Simulation summary

Q: What does GGA-PBE give for LFP (LiFePO4) (Fdd2) (no spin)?
A: The energy relative to the ferromagnetically initialized state is 1799 meV per Fe atom.

Q: What does r2SCAN meta-GGA give for antiperovskite Fe3GaC (no spin)?
A: The energy relative to the ferromagnetically initialized state is 316.1 meV per Fe atom.

Q: What does GGA-PBE give for cubic perovskite strontium ferrate(IV) (Pm-3m) (no spin) (remark: doubtful: it includes the strain energy of another functional's geometry)?
A: The energy relative to the ferromagnetically initialized state is 1212 meV per Fe atom.

Task: estimate the GGA-PBE result for W2Fe4ZnSn intermetallic (R-3m) (no spin).
Answer: energy relative to the ferromagnetically initialized state 76.63 meV per Fe atom

Task: estimate the GGA-PBEsol result for γ′-Fe4C (Pm-3m) (no spin) (remark: doubtful: it includes the strain energy of another functional's geometry).
Answer: energy relative to the ferromagnetically initialized state 280.9 meV per Fe atom

Q: What does rSCAN give for iron (Fe) (Im-3m) (spins alternating (110) planes) (remark: doubtful: it includes the strain energy of another functional's geometry)?
A: The energy relative to the ferromagnetically initialized state is 631.1 meV per Fe atom.

Q: What does GGA-PBE give for Fe3Sn intermetallic (Fm-3m) (no spin)?
A: The energy relative to the ferromagnetically initialized state is 499.6 meV per Fe atom.

Q: What does LAK give for BaLaFe2O6 (Fm-3m) (no spin) (remark: doubtful: it includes the strain energy of another functional's geometry)?
A: The energy relative to the ferromagnetically initialized state is 1838 meV per Fe atom.

Q: What does r2SCAN meta-GGA give for hedenbergite (CaFeSi2O6) (no spin) (remark: doubtful: it includes the strain energy of another functional's geometry)?
A: The energy relative to the ferromagnetically initialized state is 1255 meV per Fe atom.

Q: What does GGA-PBE give for Sc2FeO3S (P-6m2) (spins alternating (10-10) planes) (remark: doubtful: it includes the strain energy of another functional's geometry)?
A: The energy relative to the ferromagnetically initialized state is -227.1 meV per Fe atom.

Task: estimate the LAK result for the lanthanum bismuth iron oxide LaBiFe2O6 (R32) (no spin) (remark: doubtful: it includes the strain energy of another functional's geometry).
Answer: energy relative to the ferromagnetically initialized state 1232 meV per Fe atom

Task: estimate the LAK result for iron(III) niobate (FeNbO4) (Cmmm) (no spin) (remark: doubtful: it includes the strain energy of another functional's geometry).
Answer: energy relative to the ferromagnetically initialized state 2001 meV per Fe atom

Q: What does DFT-LDA give for iron monoantimonide (FeSb) (P6_3/mmc) (no spin) (remark: doubtful: it includes the strain energy of another functional's geometry)?
A: The energy relative to the ferromagnetically initialized state is 54.25 meV per Fe atom.

Q: What does revTPSS give for Pb2FeTaO6 (Fm-3m) (no spin) (remark: doubtful: it includes the strain energy of another functional's geometry)?
A: The energy relative to the ferromagnetically initialized state is 492.0 meV per Fe atom.

Task: estimate the DFT-LDA result for BaRbFe4As4 (Cmmm) (spins alternating (001) planes) (remark: doubtful: it includes the strain energy of another functional's geometry).
Answer: energy relative to the ferromagnetically initialized state 56.44 meV per Fe atom

Task: estimate the GGA-PBEsol result for the scandium bismuth iron oxide ScBiFe2O6 (R3) (no spin) (remark: doubtful: it includes the strain energy of another functional's geometry).
Answer: energy relative to the ferromagnetically initialized state 62.15 meV per Fe atom